Compound  Symmetry  Case  Theory  Lattice thermal conductivity along the a axis [W m-1 K-1]  b-direction phonon thermal conductivity kph [W m-1 K-1]  Lattice thermal conductivity along the c axis [W m-1 K-1]
Ca5Ge2P6  Pbam, No. 55  at a temperature of 600 K  r²SCAN  1.6  1.1  2.7
Ca2O5Te  C2/c, No. 15  at a temperature of 300 K  r²SCAN  4.4  4.3  6.0